* LaNi2Sn2 (P4/nmm), r2SCAN structure: r2SCAN + spin-orbit coupling + Boltzmann transport with a constant mean free path (remark: not checked against measurements) [ρ(B) − ρ(0)]/ρ(0) (orbital, B ⊥ J, mean of three axes, Bλ = 100 T nm) 2.3 %, [ρ(B) − ρ(0)]/ρ(0) (orbital, B ⊥ J, mean of three axes, Bλ = 1000 T nm) 51 %, orbital LMR at B × MFP = 100 T nm (mean of three axes) 0.76 %, orbital LMR at B × MFP = 1000 T nm (mean of three axes) 11 %
* cubic Li2RhIn (F-43m), at the r2SCAN equilibrium geometry: r2SCAN + Boltzmann transport with a constant mean free path (remark: not checked against measurements) [ρ(B) − ρ(0)]/ρ(0) (orbital, B ⊥ J, mean of three axes, Bλ = 100 T nm) 0.60 %, [ρ(B) − ρ(0)]/ρ(0) (orbital, B ⊥ J, mean of three axes, Bλ = 1000 T nm) 21 %, orbital LMR at B × MFP = 100 T nm (mean of three axes) 0.21 %, orbital LMR at B × MFP = 1000 T nm (mean of three axes) 5.3 %
* orthorhombic SrZn2 (Imma), structure optimized with r2SCAN, axes chosen so that b > c > a: LAK + Boltzmann transport with a constant mean free path (remark: not checked against measurements) [ρ(B) − ρ(0)]/ρ(0) (orbital, B ⊥ J, mean of three axes, Bλ = 100 T nm) 2.8 %, [ρ(B) − ρ(0)]/ρ(0) (orbital, B ⊥ J, mean of three axes, Bλ = 1000 T nm) 66 %, orbital LMR at B × MFP = 100 T nm (mean of three axes) 1.5 %, orbital LMR at B × MFP = 1000 T nm (mean of three axes) 22 %
* tetragonal SrNi2Ge2 (I4/mmm), at the r2SCAN equilibrium geometry: r2SCAN + spin-orbit coupling + Boltzmann transport with a constant mean free path (remark: not checked against measurements) [ρ(B) − ρ(0)]/ρ(0) (orbital, B ⊥ J, mean of three axes, Bλ = 100 T nm) 1.2 %, [ρ(B) − ρ(0)]/ρ(0) (orbital, B ⊥ J, mean of three axes, Bλ = 1000 T nm) 32 %, orbital LMR at B × MFP = 100 T nm (mean of three axes) 0.65 %, orbital LMR at B × MFP = 1000 T nm (mean of three axes) 14 %